DFT results

## m-hafnium oxide, H_i-N_O pair, on the O site with 3 Hf neighbours at a mean 2.08 Å, net spin 1 μB at charge +3 and 0 μB at charge +2, in a metastable form at charge +3
r²SCAN results
remark: it has rearranged away from the named sites; one charge is never the lowest (negative U); the pair isn't bound at some charges; one charge would lose its carrier to a band; the host itself traps this carrier about as well; this method missed its lab check
transition level above valence band (+3/+2): -0.10 eV
transition level below conduction band (+3/+2): 4.68 eV